DFT results

With r²SCAN+D4, we obtain for Ca₂Mg₂CdCuS₆ (P31m, trigonal) (remark: doubtful) a density of states N(E) averaged over approximately EF ± 0.4 eV of 0.326 states/eV per atom.